Computed values

At the rSCAN level, the (0001) surface of dhcp Co in P63/mmc (13.9 Å film) shows a net magnetization of 1.8 Bohr magnetons per atom.